glassy InGaZnO4, O atom (neighbours Ga at 1.87 Å (which has 4 O), Ga at 2.02 Å (5 O), In at 2.27 Å (6 O), In at 2.45 Å (6 O)), pristine, quenched model 4, 1 eV broadening, energies calibrated against the measured ZnO peak
functional: r2SCAN with a full core hole
remark: such values missed their lab check; a learned potential made the glass
onset of the O K-edge absorption (where the cross-section reaches 0.25 Mb): 532.29 eV
centroid of the O K-edge absorption (over 528 to 548 eV): 538.54 eV
peak energy of the O K-edge absorption (1st of 2 peaks): 534.6 eV
peak energy of the O K-edge absorption (2nd of 2 peaks): 537.7 eV